Calculations on Al-site P (P(Al)) in corundum (alumina) (charge +1, spin 1/2, about C3 symmetry, nucleus: Al with 6 O at 1.84 to 1.96 Å, 3.17 Å from the atom with the most spin, mean of 3 alike) with r2SCAN on HSE06 geometries (remark: this charge is never the stable one) yield a ²⁷Al nuclear quadrupole coupling constant (NQCC) of 4.26 MHz and a N↑ − N↓ in the atom's Voronoi cell of 0.002 electrons.
Calculations on the N vacancy (V(N)) in 2H-aluminum nitride (charge +2, spin 1/2, about C3v symmetry, nucleus: Al with 4 N at 1.86 to 1.93 Å, 5.1 Å from the atom with the most spin, mean of 3 alike) with HSE06 hybrid DFT yield a ²⁷Al nuclear quadrupole coupling constant (NQCC) of 6.63 MHz, an asymmetry of the EFG tensor of 0.70, a N↑ − N↓ in the atom's Voronoi cell of 0.002 electrons and a local p-channel spin population (PAW-sphere projection) of 0.001 electrons.